Simulation summary

We ran vdW-DF-cx on Ruddlesden–Popper SnCs2I2Cl2 and found that its net magnetic moment μ is 0.00 μ_B/atom.
When Mg2CaBaSi2 (P4/nmm, no. 129) is calculated with DFT-PBE, the net magnetic moment μ is 0.00 μ_B/atom.
When SnNi3Te2 (P63/mmc, no. 194) is calculated with DFT-r2SCAN, the net magnetic moment μ is 0.00 μ_B/atom.
We ran DFT-r2SCAN on rhombohedral nickel monoselenide and found that its net magnetic moment μ is 0.00 μ_B/atom.
We ran DFT-r2SCAN on NbAsSe2 (R-3m, no. 166) (remark: the magnetic order is undecided) and found that its net magnetic moment μ is 0.22 μ_B/atom.
When RhNiSb2Te2 (P21, no. 4) is calculated with DFT-r2SCAN, the net magnetic moment μ is 0.00 μ_B/atom.
When CsAlSi (P4/nmm) is calculated with DFT-PBE, the net magnetic moment μ is 0.00 μ_B/atom.
We ran r2SCAN+U+rVV10 on CrOBr (Pmmn) (remark: the magnetic order is undecided) and found that its net magnetic moment μ is 1.00 μ_B/atom.
When Sn2PbO6 (P42/mnm, no. 136) is calculated with r2SCAN+rVV10, the net magnetic moment μ is 0.00 μ_B/atom.
When GaZrAu2 (Fm-3m, no. 225) is calculated with DFT-r2SCAN, the net magnetic moment μ is 0.00 μ_B/atom.
When Rh3Nb (I4/mmm, no. 139) is calculated with DFT-PBE, the net magnetic moment μ is 0.00 μ_B/atom.
When ErCu2Ge2 (I4/mmm) is calculated with DFT-r2SCAN (remark: 4f moments left out), the net magnetic moment μ is 0.00 μ_B/atom.
We ran DFT-r2SCAN on GaCo2ThGe (P4/nmm, no. 129) and found that its net magnetic moment μ is 0.00 μ_B/atom.
When MgPd2Sn (Fm-3m) is calculated with DFT-r2SCAN, the net magnetic moment μ is 0.00 μ_B/atom.
As measured, Mn2GdGe2 (I4/mmm) has a saturation moment per atom of 0.72 μB (ThCr2Si2 type, 4.2 K, at 120 kOe). When Mn2GdGe2 (I4/mmm, no. 139) is calculated with DFT-r2SCAN (remark: the magnetic order is undecided), the net magnetic moment μ is 0.00 μ_B/atom.
We ran DFT-r2SCAN on VLiRb2O4 (Cmc21, no. 36) and found that its net magnetic moment μ is 0.00 μ_B/atom.
When BeTa2B3 (Fmmm, no. 69) is calculated with DFT-r2SCAN, the net magnetic moment μ is 0.00 μ_B/atom.
We ran DFT-r2SCAN on orthorhombic SrSnO3 (Pnma) and found that its net magnetic moment μ is 0.00 μ_B/atom.
When Bi2TeO6 (Cmce, no. 64) is calculated with DFT-r2SCAN, the net magnetic moment μ is 0.00 μ_B/atom.
When Pt3Ti (P63/mmc, no. 194) is calculated with DFT-r2SCAN, the net magnetic moment μ is 0.00 μ_B/atom.
When NiYLaI (Pnma, no. 62) is calculated with r2SCAN+rVV10, the net magnetic moment μ is 0.00 μ_B/atom.
When Lu3La3Se7S2 (P21/m, no. 11) is calculated with DFT-r2SCAN, the net magnetic moment μ is 0.00 μ_B/atom.
When NpHg2Cd2 (C2/m) is calculated with DFT-r2SCAN, the net magnetic moment μ is 0.00 μ_B/atom.
When MgSb2Se4 (Fd-3m, no. 227) is calculated with r2SCAN+rVV10, the net magnetic moment μ is 0.00 μ_B/atom.
When Eu2AsSe (P4/mmm, no. 123) is calculated with r2SCAN+rVV10, the net magnetic moment μ is 3.27 μ_B/atom.
We ran DFT-r2SCAN on Ca3Si4 (P21/m) and found that its net magnetic moment μ is 0.00 μ_B/atom.
When thallium magnesium trichloride (Pnma, no. 62) is calculated with DFT-r2SCAN, the net magnetic moment μ is 0.00 μ_B/atom.
When Ba2CsBr5 (P21/c, no. 14) is calculated with r2SCAN+rVV10, the net magnetic moment μ is 0.00 μ_B/atom.
When BaNiN (P42/mmc) is calculated with r2SCAN+rVV10, the net magnetic moment μ is 0.05 μ_B/atom.
When Al2CuTe3I (Cm, no. 8) is calculated with HSE06+D3, the net magnetic moment μ is 0.00 μ_B/atom.
When Al4Pr3Si6 (P-3m1, no. 164) is calculated with DFT-r2SCAN (remark: 4f moments left out), the net magnetic moment μ is 0.00 μ_B/atom.
We ran HSE06+D3 on Ca3Al2Si3O12 (Ia-3d) and found that its net magnetic moment μ is 0.00 μ_B/atom.